HfO2 (hafnium oxide) (space group #29), nearest-neighbor H_i–Sc_Hf pair, charge -1, spin 1/2, about C1 symmetry, nucleus: Hf with 7 O at 2.04 to 2.26 Å, 2.6 Å from the atom with the most spin | r2SCAN on HSE06 geometries (remark: hardly checked against measurements for such a metal; this charge is never the stable one; the electron may be partly the host's own; the orbital term is left out, and may be large; the isotropic part lacks core polarization) | isotropic ¹⁷⁷Hf hyperfine coupling a: 10.4 MHz | axial ¹⁷⁷Hf hyperfine coupling b (A∥ = a + 2b): 8.35 MHz